Computed values

Al4 Ta1 (I4/m) / r2SCAN meta-GGA (remark: elastically unstable) / elastic constant (C11): 97.2 GPa / elastic constant (C12): 181 GPa / elastic constant (C13): 87.2 GPa / elastic constant (C33): 183 GPa / elastic constant (C44): 67.1 GPa / elastic constant (C66): 94.7 GPa